{"formula": "LiCuGa2", "sg": "Fm-3m", "xc": "r2SCAN+rVV10", "formation energy [eV per atom]": -0.2}
{"formula": "Y-Cu-Zn compound YCu4Zn", "sg": "P-6m2", "case": "spin-orbit: if heavy", "xc": "DFT-r2SCAN", "phonon-limited resistivity at 300 K along the best direction [μΩ cm]": 12.28, "ratio of the highest to the lowest resistivity by direction": 1.65, "phonon-limited resistivity at 77 K by Ziman's formula in r2SCAN, with any correction for spin-orbit coupling [μΩ cm]": 3.17, "rise of the phonon-limited resistivity with temperature at 300 K in r2SCAN, with any correction for spin-orbit coupling [% per K]": 0.350, "Drude lifetime of the electrons at 300 K in r2SCAN, with any correction for spin-orbit coupling [fs]": 8.3, "plasma energy in r2SCAN, with any correction for spin-orbit coupling [eV]": 5.95}
{"formula": "Cu2Ti2GeO8", "sg": "C2/m", "xc": "r2SCAN+U", "bulk modulus [GPa]": 145}
{"formula": "V2O5 (vanadium oxide)", "sg": "P2_1/c", "xc": "r2SCANh", "electronic permittivity": 4.78, "lowest optical vibration at Γ [cm⁻¹]": 60, "highest vibration at Γ, with the longitudinal shift [cm⁻¹]": 1118, "largest principal Born charge of V [e]": 9.00, "largest principal refractive index": 2.38, "experimental value": "V2O5 (Pmmn): electronic permittivity = 4"}
{"formula": "Ge6W8Mo3As6Te5Se2S15", "sg": "P3", "xc": "r2SCAN+rVV10", "formation energy [eV per atom]": -0.5}
{"formula": "MgNi3O4", "sg": "P4/mmm", "xc": "r2SCAN+U", "largest atomic moment [μB]": 1.67, "magnetisation [T]": 0.00, "lead of parallel spins over the best other order [meV per magnetic atom]": -103}
{"formula": "Cs4NiPdSbP3", "sg": "Amm2", "xc": "r2SCAN, from the elastic constants", "longitudinal sound speed of a polycrystal [km/s]": 2.62, "shear sound speed of a polycrystal [km/s]": 1.42, "Debye temperature from the elastic constants [K]": 144}
{"formula": "AuGaO2 (gold gallium oxide)", "sg": "R-3m", "xc": "DFT-r2SCAN", "mean linear thermal expansion at 300 K in the full quasi-harmonic approximation by r2SCAN [10⁻⁶/K]": 8.3, "share of the positive part of the expansion at 300 K that modes with a negative Grüneisen parameter cancel, by r2SCAN [%]": 0.00, "ratio of the lattice thermal conductivity to the linear expansion at 300 K in r2SCAN [MW/m]": 2.83}
{"formula": "InSnTaO6 (indium tin tantalum oxide)", "sg": "P312", "case": "temperature: 300", "xc": "DFT-r2SCAN", "lattice thermal conductivity in its best direction at 300 K by the Boltzmann equation in r2SCAN [W/(m K)]": 18.05, "mean lattice thermal conductivity with one isotope of each element at 300 K by the Boltzmann equation in r2SCAN [W/(m K)]": 17.49, "share of the heat-carrying phonons' scattering that is by four-phonon collisions at 300 K by the Boltzmann equation in r2SCAN [%]": 2.9, "free path beyond which half of the heat is carried at 300 K by the Boltzmann equation in r2SCAN [nm]": 66.8, "lattice thermal conductivity along a at 300 K by the Boltzmann equation in r2SCAN [W/(m K)]": 17.00, "lattice thermal conductivity along b at 300 K by the Boltzmann equation in r2SCAN [W/(m K)]": 17.00}
{"formula": "Pd-Pt-Cd-In compound Pd2PtCdIn2", "sg": "Pmc2_1", "xc": "DFT-r2SCAN", "ratio of the second-greatest to the greatest of the three principal plasma energies": 0.97, "share of sunlight that a flat surface absorbs [%]": 28, "transmittance of daylight through a film 10 nm thick [%]": 54, "plasmonic quality −ε1/ε2 at 800 nm": 4.97, "reflectance at 800 nm [%]": 92, "contrast of the reflectance between polarisations at 800 nm [points]": 1}
{"formula": "MoRuSi (molybdenum ruthenium silicide)", "sg": "F-43m", "xc": "r2SCAN+rVV10", "net magnetic moment [μB per atom]": 0.0}
{"formula": "ordered AuCd0.75Zn0.25", "sg": "Cmmm", "xc": "DFT-r2SCAN", "net magnetic moment [μB per atom]": 0.0}
{"formula": "Mg2FeGaAl2O8", "sg": "C222_1", "xc": "r2SCAN+U", "shear modulus [GPa]": 106, "Young's modulus [GPa]": 270}
{"formula": "Ti2N2BrF", "sg": "P4mm", "xc": "r2SCAN+rVV10", "formation energy [eV per atom]": -2.0}
{"formula": "Hf2ZrInB4 (hafnium zirconium indium boride)", "sg": "P3m1", "case": "spin-orbit: if heavy", "xc": "the Boltzmann equation for a metal (r2SCAN, scaled by Ziman's formula, with PBEsol's spin-orbit correction)", "phonon-limited resistivity at 77 K by Ziman's formula in r2SCAN, with any correction for spin-orbit coupling [μΩ cm]": 3.07}
{"formula": "HfIr6InB", "sg": "F-43m", "case": "gap: HSE06", "xc": "PBEsol, with independent particles", "thickness for an optical density of 3 at 193 nm [nm]": 50, "film's refractive index n at 193 nm": 1.91, "film's extinction coefficient k at 193 nm": 2.14}
{"formula": "Cu3GeS4", "sg": "I-42m", "case": "(104) face", "xc": "r2SCAN+rVV10", "surface energy [J/m²]": 0.7}
{"formula": "MgAl2Te4 (magnesium aluminum telluride)", "sg": "I-42m", "case": "(001) face", "xc": "r2SCAN+rVV10", "surface energy [J/m²]": 0.5}
{"formula": "LiAlSi7As2", "sg": "P3m1", "xc": "DFT-r2SCAN", "shear modulus [GPa]": 40, "Young's modulus [GPa]": 100}
{"formula": "HfP2S6", "sg": "R3", "xc": "r2SCAN+rVV10", "shear modulus [GPa]": 15, "Young's modulus [GPa]": 37}
{"formula": "Sr2PaP3 (strontium protactinium phosphide)", "sg": "C2/m", "xc": "DFT-r2SCAN", "volume [Å³ per atom]": 27}
{"formula": "CuAl2-type FeSn2", "case": "double counting: fixed, bands: r2scan, kelvin: 600", "xc": "r2SCAN+DMFT at 600 K with a fixed double counting, paramagnetic, with an assumed rate for phonons", "resistivity at 600 K by DMFT [μΩ cm]": 136}
{"formula": "ZnGa2SnN4 (zinc gallium tin nitride)", "sg": "I-42m", "case": "temperature: 300", "xc": "Boltzmann equation in PET-MAD, on a structure that the potential relaxed and DFT didn't", "share of the lattice thermal conductivity that is tunnelling between modes at 300 K by the Boltzmann equation in a learned potential [%]": 0.14, "share of the heat-carrying phonons' scattering that is by four-phonon collisions at 300 K by the Boltzmann equation in a learned potential [%]": 4.7, "free path beyond which half of the heat is carried at 300 K by the Boltzmann equation in a learned potential [nm]": 241.6, "lattice thermal conductivity along a at 300 K by the Boltzmann equation in a learned potential [W/(m K)]": 72.62, "lattice thermal conductivity along b at 300 K by the Boltzmann equation in a learned potential [W/(m K)]": 72.62, "lattice thermal conductivity along c at 300 K by the Boltzmann equation in a learned potential [W/(m K)]": 69.22}
{"formula": "LiLa2O2(AsO4)", "sg": "C2", "xc": "DFT-r2SCAN", "formation energy [eV per atom]": -2.8}